Crystal	System	Functional	Remark	ΔE<sub>tot</sub> w.r.t. the rutile-type phase [meV per formula unit]
TiO<sub>2</sub>:Ga,Ta (α-PbO<sub>2</sub> type, 2 Ga_Ti + 2 Ta_Ti per 8 f.u.)	lowest arrangement found, stress-free	r2SCAN+rVV10	this method missed its lab check; these methods wrongly put other TiO2 phases below rutile; the α-PbO2-type cell's phonons weren't tested	-53.5